{"formula": "diamond cubic Si", "sg": "Fd-3m", "case": "As on Si's site next to Pt on Si's site, charge -1, spin 1, about C3v symmetry, nucleus: Si with 4 Si at 2.35 to 2.36 Å, 5.99 Å from the atom with the most spin, mean of 3 alike", "xc": "DFT-HSE06", "remark": "the ground state is unsure; sensitive to the k-mesh; rough, as it's sensitive to the k-mesh; the isotropic part lacks core polarization", "smallest-magnitude principal value of the ²⁹Si hyperfine tensor [MHz]": -4.83, "²⁹Si principal hyperfine coupling constant (intermediate in magnitude) [MHz]": -4.93, "silicon-29 hyperfine interaction along the principal axis of strongest coupling [MHz]": -7.49}
{"formula": "4H-SiC", "sg": "P63mc", "case": "Cr on Si's site, 4H polytype, charge -2, spin 2, on the quasi-cubic site of Si, about C3v symmetry, nucleus: Si with 4 C at 1.81 to 1.90 Å, 3.08 Å from the atom with the most spin, mean of 6 alike", "xc": "DFT-HSE06", "remark": "the isotropic part lacks core polarization", "smallest-magnitude principal value of the ²⁹Si hyperfine tensor [MHz]": -9.53, "²⁹Si principal hyperfine coupling constant (intermediate in magnitude) [MHz]": -10.2, "silicon-29 hyperfine interaction along the principal axis of strongest coupling [MHz]": -11.2}
{"formula": "beta-silicon nitride", "case": "nearest-neighbor Ti_Si–V_N pair, charge -2, spin 1/2, on the N site with 3 Si at a mean 1.74 Å, about Cs symmetry, nucleus: Si with 4 N at 1.67 to 1.75 Å, 3.02 Å from the atom with the most spin", "xc": "DFT-HSE06", "remark": "the isotropic part lacks core polarization", "smallest-magnitude principal value of the ²⁹Si hyperfine tensor [MHz]": -12.3, "²⁹Si principal hyperfine coupling constant (intermediate in magnitude) [MHz]": -13.4, "silicon-29 hyperfine interaction along the principal axis of strongest coupling [MHz]": -16.3}
{"formula": "low quartz (silica)", "case": "nearest-neighbor V_Si–H_i pair, charge -2, spin 1/2, about C1 symmetry, nucleus: Si with 4 O at 1.60 to 1.68 Å, 3.86 Å from the atom with the most spin", "xc": "DFT-HSE06", "remark": "the isotropic part lacks core polarization", "smallest-magnitude principal value of the ²⁹Si hyperfine tensor [MHz]": -1.38, "²⁹Si principal hyperfine coupling constant (intermediate in magnitude) [MHz]": -1.67, "silicon-29 hyperfine interaction along the principal axis of strongest coupling [MHz]": -3.26}